Calculated properties

crystal, system, theory, remark, ¹⁷O C_Q [MHz]
amorphous InGaZnO4 (cooled at 270 K/ps), "O atom (bonded to 1 In, 1 Ga and 1 Zn; 2.98 Å from the defect) at an O vacancy (charge +2; the missing O was bonded to 2 In and 1 Ga; nearest metals Ga at 1.9 Å, In at 2.4 Å, In at 2.6 Å, Ga at 3.5 Å and Ga at 3.5 Å)", HSE06 on r²SCAN geometries, such values missed their lab check; a learned potential made the glass, 5.96